Q: What does PBE0@PBE give for a free-standing 2D crystal of BiSbSeTe2 (under an in-plane biaxial strain of -3%)?
A: The calculated lowest direct band-gap energy E_dir is 2.099 eV.